Calculated properties

- α-aluminum(III) oxide, hydrogen–zinc complex (H$_{i}$–Zn$_{Al}$), charge +1, spin 1/2, about C1 symmetry, nucleus: Zn with 4 O at 1.83 to 2.23 Å and 1 H at 2.03 Å, part of the defect, 2.59 Å from the atom with the most spin: PBEsol on HSE06 geometries C$_Q$(⁶⁷Zn) 43.8 MHz, Voronoi atomic spin population ρ 0.027 electrons
- interstitial hydrogen in amorphous indium tin zinc oxide (In:Sn:Zn = 4:1:1), Fermi energy at E$_C$, chemical potential set by ½H$_2$: HSE06 hybrid DFT (remark: a learned potential made the glass; not checked against measurements; some of its traps are shallow in r2SCAN, and may ionise in a larger cell) std. dev. of formation energy over sites, q = -1 0.53 eV
- rocksalt-structured AlN with substitutional Fe at a cation fraction of 8.33%, relaxed lattice parameters and positions (zero stress), one Al$_{44}$Fe$_4$N$_{48}$ SQS, no configurational averaging: r2SCAN+rVV10 (remark: the same calculation in HSE06 missed its lab check; a structure wasn't relaxed in its final electronic state; an electronic state is unsure) theoretical band gap (counting any defect levels) 0.79 eV
- clean rutile TiO$_2$(110) surface, surface Ti atom (bonded to 5 O, and to N of the adsorbate; 0.7 Å below the adsorbate-free surface's top heavy atom) beside the adsorbed product of the step SiH3(NiPr2) → SiH3* + NiPr2*, areal coverage of 0.87 per square nanometer: r2SCAN on r2SCAN+rVV10 geometries (remark: the product may have lower forms) ground-state q$_{Bader}$(Ti) 2.22 e, final-state partial charge on Ti from Bader analysis, including the charge of the core hole 2.00 e
- bare θ-TaN(0001), ending in Ta, ordered monolayer of the thiol C12H26S (R-SH → RS* + ½ H2, R = dodecyl), 4.48 molecules per nm², 1 per cell: optB88-vdW on rev-vdW-DF2 geometries (remark: not checked against measurements; the uncoated surface has a lower, rebuilt form) monolayer formation energy per molecule from the uncoated substrate and the vapor (negative values favorable) -4.23 eV
- C_O-H complex near the a-HfO$_2$/a-InGaZnO$_4$ interface, 6.7 Å into the a-InGaZnO$_4$ from interface 1: HSE06 hybrid DFT (remark: one site in one model; one charge is only metastable; the passivant doesn't stay bonded at the defect; includes a wider rearrangement of the stack; an unsure charge correction; its depth differs with its charge; this method missed its lab check) trap energy E$_T$ − E$_V$ for the +5/+4 transition, with respect to the a-InGaZnO$_4$ valence band 3.66 eV
- 1.3×10²¹ cm⁻³ Zn-doped SiC (polytype 4H, P63mc, C-site dopant fraction 2.78%), neutral dopant in a periodic supercell, hexagonal site with 4 Si neighbors, undoped r2SCAN lattice parameters, 3m site symmetry, without SOC: LAK on r2SCAN geometries (remark: not checked against measurements; another form is close in energy, and other methods may prefer it) theoretical average energy of the lowest minority-spin dopant band in the gap above the VB edge 1.50 eV, theoretical onset of the lowest minority-spin impurity band in the gap relative to E$_{VBM}$ 1.38 eV, theoretical top of the lowest impurity band in the minority-spin channel in the band gap, measured from the valence band maximum 1.54 eV, electron filling of the lowest-energy minority-spin impurity band in the bandgap 100 %, percentage of the lowest minority-spin impurity band in the gap residing on Zn 29 %, lowest minority-spin in-gap IB weight on Zn's neighbors 30 %
- antipolar o-HfO$_2$ (Pbca) with 3.12% of cation sites occupied by Si and 3.12% by Ti, relaxed lattice parameters and positions (zero stress), one Hf$_{30}$SiTiO$_{64}$ SQS, no configurational averaging: GGA-PBEsol (remark: not checked against measurements) shortest edge length of the pseudo-cubic unit cell 4.972 Å, intermediate pseudocubic lattice parameter 5.037 Å, longest cell edge in the pseudocubic setting 5.192 Å
- zinc blende gallium monoarsenide, vacancy–sulfur complex (Vac$_{Ga}$–S$_{As}$), global-minimum configuration found for each charge state: DD-r2SCAN P$_{min}$ (q = -2, E$_F$ at VBM), lowest principal value of the elastic dipole tensor P$_{ij}$ (P > 0 for expansion) -8.3 eV, second-largest principal value of the elastic dipole tensor P$_{ij}$ at q = -2 with the Fermi level at the valence band edge (positive sign for expansion) -8.3 eV, most positive principal value of the elastic dipole tensor for charge state -2, Fermi level pinned at the VBM (positive for an expansive defect) -6.2 eV
- gaseous SiCl3(O2CH), name: trichloro(formato)silane: G0W0@ωB97X-D3(BJ)//ωB97X-D3(BJ) negative of the energy of occupied level 13 relative to vacuum, counted from the highest, degenerate levels grouped 18.9 eV
- initially clean Cu(100) after adsorption of 7.9 F atoms per nm², removal of one surface atom as CuF(g), periodic surface cell, 1.01 nm² in area: rev-vdW-DF2//r2SCAN+rVV10 (remark: not checked against measurements; an upper bound) minimum removal energy over the sites sampled, any ligands coming from the surface 3.12 eV
- hafnium zirconate (Pc, no. 7), scandium–carbon complex (Sc$_{Hf}$–C$_{O}$), polar orthorhombic phase, Hf and Zr in alternate (001) planes, charge +2, spin 1/2, on the O site with 1 Hf and 2 Zr at a mean 2.11 Å, about C1 symmetry, nucleus: O with 1 C at 1.36 Å, 1 Sc at 2.17 Å, 1 Hf at 2.21 Å and 1 Zr at 2.60 Å, 1.36 Å from the atom with the most spin: HSE06 hybrid DFT integrated p spin density inside the atomic PAW sphere 0.081 electrons